First-principles data

crystal & space group & system & functional & remark & highest Γ-point phonon frequency [cm^-1] & experiment \\
\hline
cubic CuRuRhNi & F$\bar{4}$3m & - & PET-OMat-S (machine-learned potential) & without LO-TO splitting & 215 & - \\
trigonal SnO$_2$ (tin(IV) oxide) & P3$_2$21 & - & PBEsol & without LO-TO splitting & 752 & SnO2 (rutile, P42/mnm): highest zone-centre phonon 782 cm⁻¹ (single crystal, B2g) \\
B2 CoGa & Pm$\bar{3}$m & - & r2SCAN & without LO-TO splitting & 244 & - \\
B2 TiRu & Pm-3m & -1.6% biaxial strain in the (110) plane & PBEsol & without LO-TO splitting & 247 & - \\